Formula; Space group; Case; Functional; Remark; Result; measured
orthorhombic YLu₂Sc₃Pd₆; Immm; -; DFT-HSE06; -; volume per atom 19 Å3/atom; -
monoclinic Ba₂ZnAl₂; C2/m; -; DFT-HSE06; -; electronic density of states near the Fermi level (within about 0.4 eV) 0.624 states/eV per atom; -
Si3C; Cmcm; -; DFT-r2SCAN; -; "lattice parameter a 7.051 Å; lattice parameter b 9.916 Å; unit cell dimension c 3.402 Å; calculated density 2.688 g/cm³; average nearest-neighbor distance ⟨dNN⟩ 1.935 Å; shortest nearest-neighbor distance 1.916 Å"; -
tetragonal CuAl₂AsSe₂(100) slab; I4̄m2; 5.9-Å-thick slab; DFT-r2SCAN; -; E_surf 0.7 J m-2; -
Ac2ZnMnO6; C2/m; neutral Mn-on-Ac antisite, 30-atom cell, from the pure elements; DFT-PBEsol; -; defect formation enthalpy ΔHf 6.6 eV; -
Pt₂ZnGa₂; -; (100) slab, thickness ≈ 14 Å, indices referred to the ordered cell; DFT-PBEsol; -; computed band gap 0.0 eV; -
trigonal RhNi₂Te₆; P3̄1m; -; DFT-PBEsol; -; electronic density of states near the Fermi level (within about 0.2 eV) 0.425 states/eV per atom; -
tetragonal InCrFBr₂; P4/mmm; neutral chromium vacancy (V_Cr), cell size N_atoms = 30; r2SCAN+rVV10; -; "electronic density of states near the Fermi level (within about 0.4 eV) 0.083 states/eV per atom; near-EF spin polarization 98.04 %; net magnetic moment of the simulation cell (spin only) 18 μ_B; largest atomic spin magnetic moment 3.149 μ_B"; -
tetragonal LaPtIn₃; I4mm; mercury substitutional on indium (Hg_In) (9-fold site), substitution level 1/15; r2SCAN+D3(BJ)-ATM; -; electronic density of states near the Fermi level (within about 0.4 eV) 0.447 states/eV per atom; -
orthorhombic TaMoO₄; Cmmm; -; DFT-r2SCAN; -; "lattice parameter a 6.944 Å; lattice parameter b 6.980 Å; unit cell dimension c 2.822 Å; calculated density 8.278 g/cm³; average nearest-neighbor distance ⟨dNN⟩ 2.000 Å; shortest nearest-neighbor distance 1.994 Å"; -
FeIr2Zn; P4/mmm; Al substituting for Zn, 1 in 8; DFT-r2SCAN; -; "electronic density of states near the Fermi level (within about 0.4 eV) 0.643 states/eV per atom; near-EF spin polarization -1.25 %; net magnetic moment of the simulation cell (spin only) 0.321 μ_B; largest atomic spin magnetic moment 3.047 μ_B"; -
orthorhombic hafnia (HfO₂); Pca2₁; -; MN15-L; -; "computed max. energy gap near EF 5.200 eV; computed ε(lowest unoccupied) − ε(highest occupied) 5.200 eV"; HfO2 (phase not stated): band gap = 6.0 eV (gate dielectric)
YScAu2Ge2; P3m1; Ag substituting for Au (7-fold site), 1 in 8; BEEF-vdW; doubtful: it includes the strain energy of another functional's geometry; energy of substitution 0.7 eV; -
Sr2NbO4; I4/mmm; -; DFT-PBEsol; -; computed band gap 0.0 eV; -
hexagonal ZrCuSn(112̄0) slab; P6̄m2; 6.6-Å-thick slab; DFT-r2SCAN; -; vacuum work function 4.2 eV; -
In₄NP₃; -; (112̄0) slab, ≈10-Å-thick layer; DFT (LDA); -; E_vac − E_CBM 4.8 eV; -
tetragonal zircon BVO; -; gallium substitutional on bismuth (Ga_Bi), substitution level 1/6; DFT-r2SCAN; -; "computed max. energy gap near EF 2.886 eV; computed ε(lowest unoccupied) − ε(highest occupied) 2.886 eV"; -
Zr2Ni2GeSb; I-42d; (110) surface, 6.3 Å film; DFT-HSE06; -; electronic density of states near the Fermi level (within about 0.2 eV) 0.218 states/eV per atom; -
Nb2IrAl3; P63/mmc; (10-10) surface, 4.5 Å film; r2SCAN+SOC; doubtful; electronic density of states near the Fermi level (within about 0.2 eV) 1.026 states/eV per atom; -
FeNb2O6; C2/m; (001) surface, 6.0 Å film; r2SCAN+rVV10; -; E_surf 1.2 J m-2; -
orthorhombic La₂Al₂Ge; Cmcm; neutral aluminum vacancy (V_Al) (next to 1 Al and 2 Ge), vs. pure elements, 30 atoms/cell; DFT-r2SCAN; -; defect formation enthalpy ΔHf 1.6 eV; -
monoclinic VMoSb₄; Cm; arsenic substitutional on antimony (As_Sb) (next to 2 Mo, 3 Sb and 1 V), substitution level 1/24; DFT-HSE06; -; energy of substitution -0.4 eV; -
tetragonal Sc₅Ag₄In(110) slab; P4/mmm; 4.8-Å-thick slab; DFT-HSE06; -; electronic density of states near the Fermi level (within about 0.2 eV) 0.764 states/eV per atom; -
tetragonal ordered MgS₀.₈Se₀.₂; I4/mmm; calcium substitutional on magnesium (Ca_Mg) (next to 2 S and 4 Se), substitution level 1/25; N12; -; "computed max. energy gap near EF 2.826 eV; computed ε(lowest unoccupied) − ε(highest occupied) 2.826 eV"; -